## Au4NCl (I-4m2)
PET-MAD-S 1.6 (machine-learned potential) results
E_f: 0.53 eV atom⁻¹